Compound; Theory; Smallest cross-interface atomic separation [Å]; Interfacial dipole [eV]
Pnma NiSi(111) on P42/mnm GeO2(100); r²SCAN+rVV10; 1.69; -0.981